Calculated properties

- CuAuTa2Se5 (P21/m): r2SCAN+rVV10 calculated density 8.86 g cm⁻³, ΔE vs. competing phases 107 meV per atom, atomisation energy per atom 4.84 eV/atom, electronic DOS g(E_F) 0.28 per eV per atom
- BaAl(BO3)F2 (P-62c): r2SCAN shear modulus μ 43 GPa, Young's modulus 109 GPa
- La2FeSn4 (Amm2): r2SCAN max. atomic moment 2.65 μ_B, saturation magnetization 0.00 T, unsigned degree of spin polarisation at E_F 0.00 %, E(lowest non-FM order) − E(FM) -18 meV per magnetic atom
- Mn2Pt2Al(107) surface (I4/mmm): r2SCAN surface formation energy 1.44 J m-2
- CuAuSe2 (C2/m): r2SCAN+rVV10 magnetization M 0.00 μB per atom
- Cs3LiGe4 (Pnma): r2SCAN calculated density 4.08 g cm⁻³, ΔE vs. competing phases -22 meV per atom, atomisation energy per atom 2.73 eV/atom
- LiCu2FeAl2O6 (R-3m): r2SCAN+U max. atomic moment 3.94 μ_B, saturation magnetization 0.00 T, E(lowest non-FM order) − E(FM) -3 meV per magnetic atom
- Be2TeSe (Pna21): r2SCAN+rVV10 magnetization M 0.00 μB per atom
- FeTiO3F (Cc): r2SCAN+U shear modulus μ 81 GPa, Young's modulus 211 GPa
- Sr9La6Al6Re4O35 (Immm): HSE06 calculated E_g (direct) 2.69 eV
- YRhZnSi (Cmcm): r2SCAN calculated density 6.46 g cm⁻³, ΔE vs. competing phases 150 meV per atom, atomisation energy per atom 4.69 eV/atom, electronic DOS g(E_F) 0.53 per eV per atom
- In3WO6 (P-1): HSE06 formation energy from the elements -1.47 eV/atom
- Sc2MoN (P4/mmm): r2SCAN volume per atom 15.1 Å3/atom
- Y2NbPd9 (P4/mmm): r2SCAN shear modulus μ 75 GPa, Young's modulus 195 GPa
- Cr4Pd (I4/mmm): r2SCAN+rVV10 volume per atom 13.7 Å3/atom
- NaAg3Hf2O6 (P6322): r2SCAN volume per atom 14.6 Å3/atom
- Hf2Mn3SiH3 (R3m): r2SCAN bulk modulus K 142 GPa
- SiTeI2 (Pna21): diffusion Monte Carlo on cohesion (with LDA's fixed nodes) diffusion Monte Carlo cohesive energy 2.75 eV/atom
- Ti3Si (Cmcm): r2SCAN calculated density 4.40 g cm⁻³, atomisation energy per atom 5.16 eV/atom, electronic DOS g(E_F) 0.959 per eV per atom
- monoclinic TiO: r2SCAN (remark: the magnetic order is undecided) max. atomic moment 0.23 μ_B, saturation magnetization 0.00 T, unsigned degree of spin polarisation at E_F 0.00 %, E(lowest non-FM order) − E(FM) -2.5 meV per magnetic atom
- Zr2Mo2Si (C2/m): r2SCAN calculated density 7.56 g cm⁻³, ΔE vs. competing phases 159 meV per atom, atomisation energy per atom 5.83 eV/atom, electronic DOS g(E_F) 0.71 per eV per atom
- VPS3 (C2/m): r2SCAN+rVV10 calculated density 3.07 g cm⁻³, ΔE vs. competing phases -42 meV per atom, atomisation energy per atom 4.33 eV/atom
- BaCdPF (P4/nmm): r2SCAN shear modulus μ 29 GPa, Young's modulus 74 GPa
- ZnSc2GeO6 (P21/m): r2SCAN+U formation energy from the elements -2.90 eV/atom